shorted capacitor of polar (Pca21) Hf0.5Zr0.5O2 (001) on Ti-ended TiN(111) and under Al(111), 8 cation planes thick, ordered alloy, rock-salt TiN and fcc Al strained to fit the film, abrupt single-domain model, polarization counted from cubic fluorite, polarized toward the top interface, at the interface that the polarization points away from by r²SCAN+rVV10 (remark: not checked against measurements; the top electrode is strained by up to 6.9%; an electrode reconstructed) → areal density of contacts between hafnium in the film and titanium in the electrode 13.9 per nm², minimum distance between Hf in the film and Ti in the electrode 2.96 Å, average Hf–Ti contact length (Hf in the film, Ti in the electrode) 3.48 Å